Computed values

cubic trinickel aluminide in No. 221, randomly distributed Al vacancies, 12.0 per 100 lattice sites, i.e. 48% of the Al sublattice, ferromagnetic initialization; r2SCAN on PBEsol geometries (remark: any ferromagnetism of this host is weak, and may not be real; the lattice partly rebuilt itself on relaxing; a cell changed shape, which a film might not allow; this functional tends to overestimate metals' moments); mean size of an atom's magnetic moment: 0.42 μB; largest size of an atom's magnetic moment: 0.81 μB
orthorhombic dicobalt silicide in No. 62, randomly distributed Co vacancies, 12.0 per 100 lattice sites, i.e. 18% of the Co sublattice, ferromagnetic initialization; LDA on PBEsol geometries (remark: any ferromagnetism of this host is weak, and may not be real; a cell changed shape, which a film might not allow); mean size of an atom's magnetic moment: 0.02 μB; largest size of an atom's magnetic moment: 0.37 μB
cubic cobalt monoaluminide in No. 221, chemical (antisite) disorder, degree of long-range order 0.91 on a scale from 0 (random) to 1 (ordered), ferromagnetic initial guess; r2SCAN on PBEsol geometries (remark: from only two cells; a cell was relaxed with other moments than it ended with; this functional tends to overestimate metals' moments); mean size of an atom's magnetic moment: 0.29 μB; largest size of an atom's magnetic moment: 2.17 μB